{"formula": "GaSc3O6", "sg": "R3", "xc": "PBEsol", "mean electronic relative permittivity": 4.752, "long-wavelength refractive index (mean over directions)": 2.180, "birefringence (extraordinary less ordinary index)": -0.076}
{"formula": "Zn₃STe₂", "sg": "F222, orthorhombic", "xc": "PBE", "remark": "doubtful", "mean electronic relative permittivity": 8.245, "long-wavelength refractive index (mean over directions)": 2.871}